Calculations on dissolved Rh in orthorhombic TiSi (Pnma, #62) (chemical potentials bounded by the elemental phases or spontaneous vacancy formation, competing compounds not considered) with optB86b-vdW on r2SCAN geometries (remark: the same calculation in r2SCAN missed its lab check) yield a Ti-rich equilibrium activation enthalpy of diffusion via V_Ti, with its most stable site as the zero of energy of 7.92 eV and an equilibrium activation energy for diffusion by the Ti vacancy mechanism, relative to its most stable site (Si-rich limit) of 4.44 eV.